{"formula": "Lu3O", "sg": "P6_3/mcm", "xc": "GGA-PBEsol", "remark": "without LO-TO splitting", "maximum zone-center phonon frequency (no LO-TO splitting) [1/cm]": 470}
{"formula": "Ti3V3C4", "sg": "P3m1", "xc": "PET-OMat-S (machine-learned potential)", "remark": "without LO-TO splitting", "maximum zone-center phonon frequency (no LO-TO splitting) [1/cm]": 672}
{"formula": "InSiGe2C3N", "sg": "Pm", "xc": "PET-MAD-S 1.6+D3(BJ) (machine-learned potential)", "remark": "without LO-TO splitting", "maximum zone-center phonon frequency (no LO-TO splitting) [1/cm]": 802}
{"formula": "MnFe3In4", "sg": "P4/mmm", "xc": "GGA-PBEsol", "remark": "without LO-TO splitting", "maximum zone-center phonon frequency (no LO-TO splitting) [1/cm]": 226}
{"formula": "TaCo8", "sg": "I4/mmm", "xc": "SevenNet-0 (machine-learned potential)", "remark": "without LO-TO splitting", "maximum zone-center phonon frequency (no LO-TO splitting) [1/cm]": 242}
{"formula": "Ca2Al2Te5", "sg": "P-3m1", "xc": "rev-vdW-DF2", "remark": "without LO-TO splitting", "maximum zone-center phonon frequency (no LO-TO splitting) [1/cm]": 389}
{"formula": "MnFePdNi5", "sg": "P4/mmm", "xc": "PET-OMat-S (machine-learned potential)", "remark": "without LO-TO splitting", "maximum zone-center phonon frequency (no LO-TO splitting) [1/cm]": 271}
{"formula": "YGaB2O6", "sg": "R-3", "xc": "MACE-MPA-0+D3(BJ) (machine-learned potential)", "remark": "without LO-TO splitting", "maximum zone-center phonon frequency (no LO-TO splitting) [1/cm]": 1195}
{"formula": "Co4Ni3", "sg": "Cm", "xc": "PET-OMat-S (machine-learned potential)", "remark": "without LO-TO splitting", "maximum zone-center phonon frequency (no LO-TO splitting) [1/cm]": 259}
{"formula": "titanium(IV) carbide (TiC)", "sg": "Cmmm", "xc": "r²SCAN", "remark": "without LO-TO splitting", "maximum zone-center phonon frequency (no LO-TO splitting) [1/cm]": 614}
{"formula": "La2In2Ge2O", "sg": "I4/mmm", "xc": "r²SCAN", "remark": "without LO-TO splitting", "maximum zone-center phonon frequency (no LO-TO splitting) [1/cm]": 271}
{"formula": "Pt2AgNiSi4", "sg": "Pm", "xc": "MACE-MPA-0 (machine-learned potential)", "remark": "without LO-TO splitting", "maximum zone-center phonon frequency (no LO-TO splitting) [1/cm]": 363}
{"formula": "Zr2MoC2", "sg": "P-6m2", "xc": "PET-OMAD-S (machine-learned potential)", "remark": "without LO-TO splitting", "maximum zone-center phonon frequency (no LO-TO splitting) [1/cm]": 587}
{"formula": "sodium hydroselenide (NaHSe)", "sg": "P2_1/m", "xc": "PBE0", "remark": "without LO-TO splitting", "maximum zone-center phonon frequency (no LO-TO splitting) [1/cm]": 2368}
{"formula": "Bi2SbSe4", "sg": "Imma", "xc": "LDA", "remark": "without LO-TO splitting", "maximum zone-center phonon frequency (no LO-TO splitting) [1/cm]": 170}
{"formula": "Ir2InB", "sg": "Cmcm", "xc": "PET-OMat-S (machine-learned potential)", "remark": "without LO-TO splitting", "maximum zone-center phonon frequency (no LO-TO splitting) [1/cm]": 629}